DFT results

## NaCl-type RaO
HSE06 results
HSE06 Fermi surface complexity factor for electrons: 3.5
HSE06 electron effective mass along the lightest direction: 0.49 m₀
largest principal electron effective mass (HSE06): 0.49 m₀
assured Fermi surface complexity factor for electrons from HSE06: 3.5
assured m*_DOS,e (HSE06): 1.14 m₀
smallest HSE06 direct gap between the first and second conduction bands near the band edge (up to 5 eV): 3.73 eV

## AuNa₂KO₂ (Ibam, no. 72)
r2SCAN results
net spin moment: 0.00 μB per atom